{"formula": "4H-Ge", "sg": "P63/mmc", "case": "+3% biaxial strain in the (0001) plane, other dimensions held", "xc": "B3LYP", "calculated electronic band gap [eV]": 0.00}
{"formula": "Ga2AlNP2", "sg": "Imm2", "xc": "PW91", "hole effective mass (harmonic mean over directions) [m₀]": 0.205}
{"formula": "ordered Hf0.5Zr0.5O2", "sg": "I41md", "xc": "HSEsol", "calculated electronic band gap [eV]": 5.88}
{"formula": "NbW3S2Se6", "sg": "P3m1", "case": "under biaxial strain of +2.4% in the (0001) plane", "xc": "GFN1-xTB (tight binding)", "average DOS within approximately ±0.4 eV of the Fermi level [states/eV per atom]": 0.327, "elastic strain energy [meV per atom]": 11.53, "⟨σ∥⟩ (tension positive) [GPa]": 4.100}
{"formula": "Sr2TiRuS6", "sg": "I4/m", "xc": "MACE-MPA-0 (machine-learned potential)", "compression modulus [GPa]": 83}
{"formula": "PbSn", "sg": "F222", "xc": "PET-MAD-S 1.6 (machine-learned potential)", "mean atomic volume [Å3/atom]": 30.1}
{"formula": "ordered Cd0.375Zn0.625S", "sg": "P3m1", "xc": "r2SCAN+D4", "hole effective mass (harmonic mean over directions) [m₀]": 0.638}
{"formula": "NbWMoSi6", "sg": "Fmm2", "case": "under biaxial strain of -0.8% in the (001) plane", "xc": "DFT-LDA", "calculated electronic band gap [eV]": 0.00}
{"formula": "NaScTe2", "sg": "I4/mcm", "xc": "PET-OMat-S+D3(BJ) (machine-learned potential)", "mean atomic volume [Å3/atom]": 29.1}
{"formula": "GaAlN2", "sg": "C2/m", "xc": "DFT (PBEsol)", "calculated smallest direct gap [eV]": 2.161}
{"formula": "ordered Mg0.4Zn0.6O", "sg": "R3m", "case": "[0001] axis strained by -3%, remaining dimensions unchanged", "xc": "vdW-DF-cx", "hole effective mass (harmonic mean over directions) [m₀]": 0.819}
{"formula": "W4S5Se3", "sg": "Pm", "case": "+3% biaxial strain in the (001) plane", "xc": "GW (G₀W₀@PBE)", "calculated smallest direct gap [eV]": 1.591}